{"formula": "a CuInP2S6-type monolayer of CuAlP2S6", "case": "in a form with no polar shift, on the polar form's lattice", "xc": "DFT (LDA)", "remark": "not checked against measurements", "E_rel (reference: polar phase) [meV per 10-atom cell]": 121.73}
{"formula": "one-layer CuAlP₂Se₆ sheet adopting the CuInP₂S₆ structure", "case": "paraelectric reference structure, lattice constants of the ferroelectric phase", "xc": "r2SCAN+rVV10", "remark": "not checked against measurements", "E_rel (reference: polar phase) [meV per 10-atom cell]": 60.16}